Computed values

formula; space group; case; theory; remark; result
BaZrWO6; P312; -; HSE06 hybrid DFT; -; theoretical band-gap energy 4.9 eV
SnGe3O4; P1; +0.75% biaxial strain in the (001) plane; r²SCAN+rVV10; -; minimum optical phonon frequency ω_min at the Γ point (imaginary modes negative) 95.21 cm⁻¹
Sc2ZrGaC; P4/mmm; on the lattice of Sc2TiGaC; PET-OMat-S (machine-learned potential); without LO-TO splitting; top zone-centre optical mode 768 cm⁻¹
cubic KLi3TiS4; P-43m, cubic; -; mTASK; -; me* 2.67 m0
orthorhombic TiMo2Pt; Ama2, orthorhombic; -; PET-MAD-S 1.6 (machine-learned potential); -; "modulus of rigidity (Hill average) 79.70 GPa; VRH-averaged elastic modulus E 212.2 GPa; Poisson's ratio (Voigt–Reuss–Hill average) 0.331; longitudinal sound speed in the polycrystalline material 5.215 km s⁻¹; transverse elastic wave velocity in the polycrystal 2.619 km s⁻¹; ΘD (elastic) 350.5 K"
orthorhombic Ta3Ru; Cmcm, orthorhombic; -; DFT (PBEsol); -; atomic volume 16 Å3/atom
trigonal LiHgBiF6; P3, trigonal; +1% uniaxial strain along [0001]; r2SCAN meta-GGA; -; "lattice parameter a 5.765 Å; lattice constant c 3.829 Å; crystal density 7.993 g cm⁻³; nearest-neighbor distance averaged over all atoms 2.166 Å; shortest F–neighbor distance in the first coordination shell 2.086 Å; maximum distance from F to its first-shell neighbors 2.496 Å"
tetragonal Pd5SnSe2; I4/mmm, tetragonal; +3% biaxial strain in the (001) plane; r²SCAN+D3(BJ)-ATM; -; "density of states within about 0.2 eV of the Fermi energy 0.502 states/eV per atom; average in-plane stress (σxx + σyy)/2 (tensile > 0) 2.519 GPa"
tetragonal NaMg4PAs2; P4/mmm, tetragonal; -; DFT (PBEsol); -; me* 0.38 m0
orthorhombic InGa2Sb3; Imm2, orthorhombic; -; AM05; -; ΘD (elastic) 235.8 K
monoclinic ordered PdTeI0.5Br1.5; Pm, monoclinic; -; r2SCAN meta-GGA; -; theoretical Eg^dir 0.825 eV
rhombohedral ordered Cd0.4Hg0.6S0.2Se0.8; R3m, rhombohedral; -; MACE-MPA-0 (machine-learned potential); -; "modulus of rigidity (Hill average) 12.65 GPa; VRH-averaged elastic modulus E 34.35 GPa; elastic stiffness coefficient c11 62.35 GPa; elastic stiffness coefficient c12 31.56 GPa; elastic stiffness coefficient c13 27.23 GPa; elastic stiffness coefficient c33 66.01 GPa"